Simulation summary

| Formula | Space group | System | Theory | Remark | Result |
|---|---|---|---|---|---|
| gas-phase reaction Si(SiMe3)(NMe2)3 → Si(NMe2)3 + SiMe3 | - | - | a collision-limit estimate on CCSD(T)//PBE0-D3(BJ) | not checked against measurements | log10 of an upper bound on the high-pressure rate constant in s⁻¹ at 200 °C -16.1; log10 of an upper bound on the high-pressure rate constant in s⁻¹ at 300 °C -9.8; log10 of an upper bound on the high-pressure rate constant in s⁻¹ at 400 °C -5.4 |
| one F atom replacing one O atom in amorphous In-Ga-Zn oxide (In:Ga:Zn atomic ratio 2:2:1) | - | at an O site originally bonded to In at 2.12 Å, Zn at 2.13 Å, In at 2.19 Å, In at 2.25 Å, Fermi level at the conduction band minimum, against ½F2 and ½O2 | HISS | a learned potential made the glass; not checked against measurements; one site in one model; includes a lasting rearrangement of the glass | charged-state formation energy (q = -1) 0.29 eV |
| amorphous In-Ga-Zn oxide (In:Ga:Zn = 1:2:1) | - | O atom (bonded to 1 In, 2 Ga and 1 Zn; 2.86 Å from the defect) at interstitial H (charge -1; as a hydroxyl; nearest metals Ga at 2.5 Å, Ga at 2.6 Å, Zn at 2.6 Å, In at 2.8 Å and Ga at 2.8 Å) | r2SCAN | such values missed their lab check; a learned potential made the glass; it may ionize in a larger cell; metals trap two of the electrons, and in HSE06 such forms are almost never as stable as charge +1 | C_Q(¹⁷O) 1.61 MHz; asymmetry η_Q of the quadrupole coupling tensor 0.57 |
| single Sr atom on freestanding 1T-SnS2 monolayer with two S vacancies at nearest sites on opposite faces | - | - | r2SCAN+rVV10 | this method missed its lab check | binding strength at the deepest site, measured from the isolated atom (positive if bound) 5.24 eV; ΔE at the most stable site vs. bulk Sr -3.26 eV; lowest-energy-site energy with respect to an adatom on the pristine monolayer -1.25 eV |
| clean Cu(111) | - | reaction Hf(OtBu)4 → C16H35HfO4* + H* (by C-H scission; Hf(OtBu)4 = tetrakis(tert-butoxo)hafnium) at a full inhibitor layer of 3-hexyne (bound by hexyne → C6H9* + ½ H2; 2.7 per nm²), 1.48 nm² cell | rev-vdW-DF2//r2SCAN+rVV10 | not checked against measurements; the inhibitors move aside, over an unknown barrier | transition-state energy relative to the separated reactants 1.78 eV; activation barrier from the adsorbed state 2.68 eV; E_TS(inhibited) − E_TS(uninhibited), each at its best site 1.32 eV; reaction energy before product desorption, relative to the separated reactants 0.89 eV |
| amorphous HfO2 with 6.7 OH/nm² | - | reaction C3H9OSi* + H* → C3H10OSi at a full inhibitor layer of chlorotrimethylsilane (bound by SiMe3Cl + H* → SiC3H9* + HCl; 2.5 per nm²), 1.19 nm² cell | r2SCAN+rVV10 | one patch of a glass that a learned potential made | transition-state Bader charge of the reacting Hf atom 2.73 e; transition-state Bader charge of the reacting H atom 0.64 e |
| F-terminated TiN(111) (a full F monolayer on the sites of the next N layer) | - | reaction F* + SiMe3(NMe2) → NMe2* + SiMe3F (SiMe3(NMe2) = (dimethylamino)trimethylsilane), 0.93 nm² cell | r2SCAN+rVV10 | a structure isn't fully relaxed | lower limit of the transition-state imaginary frequency 125 cm^-1; zero-point energy difference between the transition state and the separated reactants 0.12 eV |
| gaseous Co(OAc)2 | - | - | r2SCAN-D4//PBE0-D3(BJ) | - | energy of the doublet relative to the quartet 19.3 kJ/mol |
| Ir4Ca3Si4 | I-43m | r2SCAN structure | PBEsol | - | ρ₀λ product (constant mean free path approximation) 33.6 ×10⁻¹⁶ Ω m² |
| OH-terminated α-cristobalite SiO2(101) bearing 4.9 single Si–OH groups per square nanometer | - | N atom (in a molecule with no bond to the surface; bonded to 2 C and Si; accepting an H bond from O) of intact adsorbed SiMe2(NMe2)2, coverage 0.61 per nm² | PBEsol ΔSCF on r2SCAN+rVV10 geometries | its lab check passed, but had no case like this | N 1s core-level binding energy (CLBE, from the surface's pre-adsorption vacuum level, aligned to one measured peak) 404.54 eV |
| borophosphosilicate glass with three B and two P to 14 Si (modelled as Si28B6P4O75) | - | reaction Si-O + HF → Si-F + H-O of one molecule with one Si-O bond, at one 1.6 Å bond picked for a low transition state, with the attacked Si bonded to 4 O, and the leaving O to 2 Si at an angle of 138° to the bond | transition-state theory on r2SCAN+rVV10 | not checked against measurements; the glass is a bond-switching model; the highest of 2 saddles; no tunnelling or back reaction | log10(A/s⁻¹) at 900 °C (ZPE term included in A) 13.2 |
| partially Br-substituted Si(100)-(2×1):H (one H per dimer atom, 3.4 H nm⁻² exchanged for Br) | - | reaction H(surface) + 1/2 Br2(g) → Br(surface) + 1/2 H2(g), 1.18 nm² cell | rev-vdW-DF2//r2SCAN+rVV10 | r2SCAN+rVV10 missed its lab check on metals | mean reaction energy between zero coverage and this coverage -1.36 eV |
| Cu2MgLa | P6_3/mmc | r2SCAN structure | r2SCAN + SOC | - | G/A (ballistic) across (0001) 0.366 ×10¹⁵ S/m²; G/A (ballistic) across (10-10) 0.645 ×10¹⁵ S/m²; G/A (ballistic) across (11-20) 0.648 ×10¹⁵ S/m²; G/A (ballistic) across (10-11) 0.619 ×10¹⁵ S/m² |
| Ar + Te system (two neutral atoms in free space) | - | lowest electronic state found, spin-unrestricted | scalar-relativistic r2SCAN | - | ⟨S²⟩ value at R = 3.25 Å 2.01; ⟨S²⟩ value at R = 3.5 Å 2.01 |
| •Si≡O3 defect near the interface of SiO2 on Si-strained Si0.75Ge0.25(001) | - | 3.6 Å into the amorphous SiO2 from interface 2 | HSE06 | one site in one model | net magnetic moment (spin only) in charge state -1 0.00 μ_B; closest-neighbor bond length of the Si atom, to O, charge state -1 1.73 angstrom; IAO charge of the Si atom, charge state -1 0.82 e |
| *Al(CH3)2ClF → *Al(CH3)2Cl + *F on Al3Ti(110) (Al-terminated) | - | - | harmonic transition-state theory on rev-vdW-DF2 | this method missed its lab check on barriers; an adsorbate has partly split | log10 of the reverse rate coefficient in s⁻¹ per surface site at 300 °C, for unit coverages of the reacting species 8.9 |
| Ca-Si co-doped wurtzite GaN with 8.33% Ca and 8.33% Si on the cation sites | - | (0001) film at +2% biaxial strain, one quasi-random Ga40Ca4Si4N48 cell | r2SCAN | not checked against measurements | low-frequency dielectric constant for E ⊥ c, clamped cell 11.04; ε_∥(0) for E ∥ c at fixed strain 11.30 |
| hexagonal wurtzite GaN with a cation-site Mg fraction of 8.33% and an anion-site O fraction of 8.33% | - | stress-free, one quasi-random Ga44Mg4N44O4 cell, uniform polarization reversal through the layered hexagonal structure | LDA | the same calculation in r2SCAN+rVV10 missed its lab check; real films switch at far lower fields | intrinsic coercive field from max. dE/dP along the path, forward switching 38.7 MV/cm; backward intrinsic coercive field (maximum-slope estimate from the switching path) 38.7 MV/cm |
| gas-phase reaction WBr5 + NH3 → WBr4(NH2) + HBr | - | - | ωB97M(2)//PBE0-D3(BJ) | not checked against measurements; spin-orbit coupling is treated only roughly | ΔrH(298 K) -4.6 kJ mol⁻¹ |
| O-deficient site (V_O) with 2 H added, close to the a-Al2O3/a-In3GaZn2O8 interface | - | 0.4 Å into the amorphous In3GaZn2O8 from interface 1 | HSE06 | one site in one model; shallow levels aren't counted; the passivant doesn't stay bonded at the defect | stable charge q between the valence and conduction band edges of a-In3GaZn2O8 4 e |
| low-density a-InGaZnO4 model with ρ = 5.53 g·cm⁻³ | - | O atom (bonded to 3 Ga and 1 Zn; 3.69 Å from the defect) at interstitial H (charge -1; as H on metal; nearest metals Zn at 1.6 Å, Zn at 1.7 Å, In at 3.2 Å, In at 3.4 Å and Zn at 3.4 Å) | r2SCAN | such values missed their lab check; a learned potential made the glass; usually not the lowest form at this charge | C_Q(¹⁷O) 3.88 MHz; asymmetry η_Q of the quadrupole coupling tensor 0.75 |
| CaTiO3 (perovskite) | - | (001) film at -1% biaxial strain, space group P21/m, pseudocubic axes a ≤ b, single domain at 0 K and fixed strain | LDA | the same calculation in r2SCAN+rVV10 missed its lab check; a very soft mode makes the permittivity uncertain normal to the film; functionals disagree over twofold along one direction; functionals disagree on whether it's polar; r2SCAN+rVV10 overestimates undoped CaTiO3's permittivity | smallest principal value of the zero-frequency dielectric tensor 94.7; intermediate principal static dielectric constant 102; static relative permittivity ε_r (maximum principal value) 610 |
| dissociative ionization of gas-phase SnHBr by electron impact to give SnH⁺ + Br + 2e⁻ | - | - | CCSD(T)//ωB97X-D3(BJ) | not checked against measurements | thermochemical reaction threshold ΔE(0 K) 10.57 eV |
| extra O atom at an interstitial site in an Pt(111)/a-HfO2/Pt(111) sandwich | - | 1.9 Å from the electrode's outer plane at interface 2, 9.9×10¹³ per cm² | PBEsol | one site in one model | Bader electron transfer from the defect to the electrode -0.76; QTAIM atomic charge of O -1.08 e |